At the PBEsol level, the ZrPt6Zn5 (010) surface (space group Cmmm, orthorhombic) (d_slab = 12.0 Å) shows a work function of 4.9 eV.